Computed values

compound; case; theory; remark; ionization potential [eV]
W2Se3S; sheet; PBE; doubtful; 5.37
Sb2Te3; sheet; PBEsol; -; 4.95
ZnBi2S4; atomically thin sheet; WC; -; 6.00
Hf2ZrTiN4Br4; atomically thin sheet, in-plane strain: +0.75%, biaxial; LDA; doubtful; 6.60
Ga2SeS; atomically thin sheet; PBE; doubtful; 6.13
NaSbBr4; sheet; r2SCAN; -; 6.96
InGaSe2; sheet; LDA; doubtful; 6.14
GeSe; atomically thin sheet; PBE; -; 4.52
GeBi2Te4; atomically thin sheet; SCAN; doubtful; 4.78
Cu2MoS4; atomically thin sheet; PBE; -; 5.64
Bi2Se2Te; atomically thin sheet, in-plane strain: +2%, biaxial; PBE; -; 6.03
MoSSe; atomically thin sheet, in-plane strain: +1%, biaxial; PBE; doubtful; 5.08
ScFeCl6; sheet, +2% biaxial strain in its plane; PBE; -; 7.38
InGaS2; atomically thin sheet, fixed InGaSe2 cell; PBEsol; doubtful; 6.20
Pt3SSe5; atomically thin sheet, fixed Sn3SSe5 cell; HSE06; doubtful; 6.33
MnCl2; sheet; LDA+U; -; 7.20
SbAsSe2Te; atomically thin sheet; PBEsol; doubtful; 4.83
ZnBi2Te4; atomically thin sheet, fixed MnBi2Te4 cell; PBE; -; 5.08
AgBiPCl; sheet, +2% biaxial strain in its plane; LDA; doubtful; 4.23
Cu2WS2Se2; atomically thin sheet, in-plane strain: +0.8%, biaxial; LDA; doubtful; 5.80
VBr3; atomically thin sheet, in-plane strain: +1%, biaxial; LAK; -; 6.29
AuBr; sheet; PBE; -; 5.48
Tl2O; atomically thin sheet, in-plane strain: +3%, biaxial; PBE; -; 4.64
As4S3Se3; atomically thin sheet; PBE+D3; doubtful; 5.46